Computed values

| crystal | symmetry | system | theory | E<sub>vac</sub> − E<sub>F</sub> [eV] |
|---|---|---|---|---|
| Mn<sub>2</sub>ZrGe<sub>2</sub> | I4/mmm | (100) surface plane, 5.6 Å thick film | DFT-PBEsol | 4.38 |
| MnSn | P6/mmm | (10-11) surface plane, 10.6 Å thick film | DFT-PBEsol | 4.36 |